With r2SCAN, we obtain for melt-quenched amorphous IWO (In:W = 85:15) (remark: a learned potential made the glass) a static dielectric constant of 17.772. Calculations on melt-quenched amorphous Hf-Y-Ta-O (cation ratio Hf:Y:Ta = 44:36:20) with r2SCAN (remark: a learned potential made the glass) yield a static dielectric constant of 18.931. Calculations on melt-quenched amorphous silicon-selenium (32 at.% Si and 68 at.% Se) with r2SCAN (remark: a learned potential made the glass) yield a static dielectric constant of 5.676. Calculations on melt-quenched amorphous Sn-Al-In-O (cation ratio Sn:Al:In = 45:28:27) with r2SCAN (remark: a learned potential made the glass) yield a static dielectric constant of 12.915. Calculations on melt-quenched amorphous Ta-Zr-La-O (cation ratio Ta:Zr:La = 50:30:20) with r2SCAN (remark: a learned potential made the glass) yield a static dielectric constant of 21.018. Calculations on melt-quenched amorphous Ti-Ta-Te-O (cation ratio Ti:Ta:Te = 72:14:14) with r2SCAN (remark: a learned potential made the glass) yield a static dielectric constant of 28.256. Calculations on melt-quenched amorphous Zr-Ta-Al-O (cation ratio Zr:Ta:Al = 52:25:23) with r2SCAN (remark: a learned potential made the glass) yield a static dielectric constant of 17.699. Calculations on amorphous Al37Y30Si25La8 oxide with r2SCAN (remark: a learned potential made the glass) yield a static dielectric constant of 11.170. Calculations on melt-quenched amorphous germanium-tellurium-selenium (6 at.% Ge, 34 at.% Te and 60 at.% Se) with r²SCAN+rVV10 (remark: a learned potential made the glass) yield a static dielectric constant of 17.9. Calculations on melt-quenched amorphous Ti-Hf-Nb-O (cation ratio Ti:Hf:Nb = 65:23:12) with r2SCAN (remark: a learned potential made the glass) yield a static dielectric constant of 28.702. Calculations on melt-quenched amorphous Si-Ba-O (cation ratio Si:Ba = 74:26) with r2SCAN (remark: a learned potential made the glass) yield a static dielectric constant of 6.953. Calculations on melt-quenched amorphous gallium-antimony-tellurium (28 at.% Ga, 32 at.% Sb and 40 at.% Te) with r2SCAN (remark: a learned potential made the glass) yield a static dielectric constant of 29.265. Calculations on melt-quenched amorphous Mg-doped HfO2 (6 cation % Mg) with r2SCAN (remark: a learned potential made the glass) yield a static dielectric constant of 18.390. With r2SCAN, we obtain for amorphous Zn70Si16In14 oxide (remark: a learned potential made the glass) a static dielectric constant of 10.913. Calculations on amorphous Ge48Sb5Se29Te18 with r2SCAN (remark: a learned potential made the glass) yield a static dielectric constant of 24.583. With r2SCAN, we obtain for melt-quenched amorphous Si-P-Li-O (cation ratio Si:P:Li = 51:26:23) (remark: a learned potential made the glass) a static dielectric constant of 4.823. With r2SCAN, we obtain for melt-quenched amorphous arsenic-selenium-sulfur (39 at.% As, 21 at.% Se and 40 at.% S) (remark: a learned potential made the glass) a static dielectric constant of 8.832. With r2SCAN, we obtain for melt-quenched amorphous Hf29.5La6.2Si3.1O34.2N26.9 (remark: a learned potential made the glass) a static dielectric constant of 21.689. With r2SCAN, we obtain for melt-quenched amorphous Ta-doped TiO2 (9 cation % Ta) (remark: a learned potential made the glass) a static dielectric constant of 32.706. Calculations on melt-quenched amorphous ITZO (Zn:In:Sn = 36:32:32) with r2SCAN (remark: a learned potential made the glass) yield a static dielectric constant of 16.295. With r2SCAN, we obtain for melt-quenched amorphous germanium-tellurium-selenium (30 at.% Ge, 43 at.% Te and 27 at.% Se) (remark: a learned potential made the glass) a static dielectric constant of 20.405. With r2SCAN, we obtain for melt-quenched amorphous Si34.1Y8O13.3N44.6 (remark: a learned potential made the glass) a static dielectric constant of 11.346. With r2SCAN, we obtain for melt-quenched amorphous Ti-Ga-La-Hf-O (cation ratio Ti:Ga:La:Hf = 65:13:12:10) (remark: a learned potential made the glass) a static dielectric constant of 29.139. With r2SCAN, we obtain for melt-quenched amorphous Zr15.7Hf13.5Mg7.3O59N4.4 (remark: a learned potential made the glass) a static dielectric constant of 20.308.